{"compound": "In2O3", "space_group": "Ia-3", "system": "cubic bixbyite, relaxed uniaxial tension in the [111] direction", "method": "r2SCAN", "In-O bond length (most elongated bond of this type) under a tensile strain of 12.5% [angstrom]": 2.689, "In-O bond length (most elongated bond of this type) under a tensile strain of 13.3% [angstrom]": 2.763, "In-O bond length (most elongated bond of this type) under a tensile strain of 15% [angstrom]": 2.932, "In-O bond length (most elongated bond of this type) under a tensile strain of 17.5% [angstrom]": 3.215}